Computed values

According to transition-state theory on ωB97M-V//r²SCAN+rVV10, the reaction O-H* + Hf(NMe2)4 → O-Hf(NMe2)3* + HNMe2 (Hf(NMe2)4 = tetrakis(dimethylamido)hafnium) at a full inhibitor layer of pyrrole (bound by pyrrole + OH* → C4H4N* + H2O; 3.3 per nm²), less one molecule per cell, on amorphous HfO2 surface with an OH density of 6.7 nm⁻² (1.19 nm² slab cell, gas phase at 10 Pa) (remark: not checked against measurements; one patch of a glass that a learned potential made; the top may be a constrained point on the way into the layer; with estimated vibrations) has a decadic logarithm of the rate coefficient in s⁻¹ for reaction out of the adsorbed state at 250 °C of 6.5, a log10(k_rev/s⁻¹) at 250 °C of -0.7 and a log10 of the reactive sticking coefficient at 250 °C of -0.6.